Calculated properties

| crystal | space group | system | method | remark | result |
|---|---|---|---|---|---|
| α-cristobalite SiO2(101) with 4.9 single silanols per nm² | - | C atom (in C2H7HfO2; bonded to 3 H and O; one of 2 alike) of the adsorbed product of the step O-Hf(OMe)3* → O-HfH(OMe)2* + H2C=O (earlier: Hf(OMe)4 monomer binds at O-H and loses OMe as MeOH), coverage 0.61 per nm² | PBEsol ΔSCF on r2SCAN+rVV10 geometries | its lab check passed, but had no case like this; the product may have lower forms | core-level C 1s binding energy (from the vacuum level of the adsorbate-free surface, calibrated to one measured line) 291.74 eV |
| InGaZnO4 with an amorphous structure | - | In atom (bonded to 6 O at 2.09 to 2.23 Å), quenched structure 6, no defects | r2SCAN with semicore states | such values missed their lab check, which had only other elements; a learned potential made the glass | quadrupole coupling C_Q of ¹¹⁵In 148 MHz |
| 4H-SiC | P63mc | erbium dopant on a silicon site (Er_{Si}), 4H, Si(k) site, q = -1 | HSE06 | from a small supercell, whose images affect the defect strongly | distance from Er to C (the 3 nearest C) 2.17 Å; stretching force constant between Er and C (the 3 nearest C) 14.0 eV/Å²; distance from Er to C (the 4th nearest C) 2.21 Å; stretching force constant between Er and C (the 4th nearest C) 11.9 eV/Å² |
| HfZrO4 | Cmmm | boron dopant on a hafnium site (B_{Hf}) | DD-RSH-CAM | this method missed its lab check | transition level above valence band (+3/+2) 1.73 eV; transition level below conduction band (+3/+2) 4.73 eV |
| the gas-phase dissociation WCl5(OEt)⁺ → WCl4(OEt)⁺ + Cl | - | - | ωB97M-V//ωB97X-D3(BJ) | not checked against measurements; the ion is at best metastable | dissociation energy at 0 K 0.55 eV |
| hydroxylated m-ZrO2(-111) with 4.5 × 10¹⁴ bridging OH/cm² | - | reaction O-H* + Ru(tmm)(CO)3 → O-Ru(CO)3(tmm·H)* (Ru(tmm)(CO)3 = tricarbonyl(trimethylenemethane)ruthenium) at a full inhibitor layer of butanal (bound by butanal + H* → C4H9O*; 3.0 per nm²), surface cell area 1.33 nm² | rev-vdW-DF2//r2SCAN+rVV10 | not checked against measurements | reaction energy (from the separated reactants to the adsorbed products) 1.14 eV |
| Si(110) surface with all other surface sites capped by H | - | reaction B(CH3)3(g) → B(CH3)2* + CH3* (dissociative adsorption) at two bonded surface atoms (bare Si and bare Si), 1.25 nm² supercell | r2SCAN+rVV10 | not checked against measurements | adsorption energy before reaction (negative if bound) -0.33 eV; reaction energy (from the separated reactants to the product) -1.97 eV |
| unsupported (101) nanosheet comprising 8 cationic layers of orthorhombic Pca21-HfO2 | - | unpassivated film, in-plane lattice biaxially strained by -1.5%, c is the polar axis, surface names follow its pre-relaxation polarization | PBEsol on r2SCAN+rVV10 geometries | not checked against measurements; the film left that phase as it relaxed, and what it became depends on the search | excess energy per surface area (mean of both faces, relative to the equally strained crystal) 1.920 J/m²; energy relative to the bulk monoclinic (P21/c) phase without strain 608.7 meV per cation; vacuum level at the polarization's positive face minus that at its negative face 0.00 eV |